Formula	Symmetry	Method	Result
GaAlBi2	P3m1	r2SCAN	E_form 0.0 eV atom⁻¹
hexagonal GaNbC2	P6_3mc	PBE	harmonic mean of the directional hole effective masses 0.731 m₀; Voigt–Reuss–Hill shear modulus 57.62 GPa; isotropic Young's modulus in the Voigt–Reuss–Hill (VRH) scheme 153.4 GPa; single-crystal elastic constant C11 262.5 GPa; single-crystal elastic constant C12 124.8 GPa